First-principles data

Al₃Zr₇HfY (Cmmm, #65); r²SCAN, for its lowest face; surface energy γ: 1.29 J/m²; electron work function: 3.50 eV
Re₂Hf₃Li (P-3m1, #164); r²SCAN, for its lowest face; surface energy γ: 1.75 J/m²; electron work function: 3.11 eV
Ni₃CoSi₈ (P4/mmm, #123); r²SCAN, for its lowest face; surface energy γ: 1.29 J/m²; electron work function: 4.81 eV